DFT results

α-cristobalite SiO₂ (101) with silanol number α_OH = 4.9 nm⁻² (single silanols), In atom (bonded to 2 C and Cl, and to O of the surface) of intact adsorbed InMe2Cl, coverage 0.61 per nm²
functional: r²SCAN+rVV10
interatomic distance between bonded In and C atoms: 2.14 Å
interatomic distance between bonded In and Cl atoms: 2.49 Å
distance from adsorbate In to the bonded surface O atom: 2.35 Å
height relative to the topmost heavy atom of the surface before adsorption: 1.8 Å